First-principles data

crystal, case, functional, d(Ir–C) at the transition state for the bond being cleaved [Å], "abs(ν_imag) at the TS, rigid slab [cm^-1]", net Bader charge of the adsorbate at the transition state [e], ZPE(TS) − ZPE(reactant state) [eV]
the reaction Ir(EtCp)(CO)2* → Ir(CO)2* + (EtCp)* on Ir(111) precovered with 5.6 CO per nm², 1.61 nm² cell, rev-vdW-DF2, 2.54, 205, 0.10, -0.08